DFT results

GFN1-xTB (tight binding) run on Pb2SeTe (space group P4/mmm), +1.5% uniaxial deformation along [110] finished: cell volume per atom = 28.7 Å^3/atom
r²SCAN run on MoSeTe, sheet (remark: doubtful: the gap is so narrow that the bands may be crossed or inverted) finished: theoretical electronic band gap = 0.06 eV
GGA-PBEsol run on CuCd3Zn4O8 (space group Cm) finished: mean Cu-site bond distance (CN = 4) = 1.981 Å
DFT-LDA run on In2AlP3 (space group P-3m1), P3m1-type order, 17% pairs of dissimilar atoms finished: density of electronic states g(E) within roughly 0.4 eV on either side of the Fermi level = 0.413 states/eV per atom
PET-MAD-S 1.6 (machine-learned potential) run on Ba2BiNbO6 (space group P4/mmm), at 6 GPa finished: cell volume per atom = 15.0 Å^3/atom
PBE+D3(BJ) run on In2SeS (space group P-6m2), under 1.5 GPa pressure finished: lattice parameter a = 3.925 Å, unit cell dimension c = 15.93 Å, mass density = 5.323 g/cm³, average nearest-neighbor distance = 2.584 Å, shortest bond length from Se to its first coordination sphere = 2.628 Å, maximum distance from Se to its first-shell neighbors = 2.628 Å
GGA-PBE run on wurtzite SiGe, wurtzite-type initial configuration finished: elastic tensor component C33 = 178.0 GPa, elastic tensor component C44 = 44.17 GPa, total energy with respect to the P63mc structure = 2.61 meV per atom
DFT-LDA run on InB3P4 (space group P-43m) finished: formation energy = 0.01 eV atom⁻¹